Q: What does TASK on r2SCAN geometries give for Ti-substituted β-Ga2O3 (C2/m, Ti on Ga sites, Ti/(Ti+Ga) = 4.17 at.%, 1.6×10²¹ cm⁻³) (periodic array of neutral dopants, site beside 6 O, at the undoped r2SCAN lattice, site symmetry m, no spin-orbit coupling) (remark: not checked against measurements)?
A: The calculated mean energy of the majority-spin Ti d level in the gap (above the valence band edge) is 3.94 eV, the calculated bottom of the majority-spin Ti d level in the gap (above the valence band edge) is 3.92 eV, the calculated top of the majority-spin Ti d level in the gap (above the valence band edge) is 3.96 eV, the filling of the majority-spin Ti d level in the gap is 100 % and the share on Ti of the majority-spin Ti d level in the gap is 89 %.